Calculated properties

Formula, Space group, Method, Net magnetic moment [μB per atom]
Tl₃LuCd₄Zn₆Mn₂Sc₂S₁₈, P3̄m1, r2SCAN, 0.0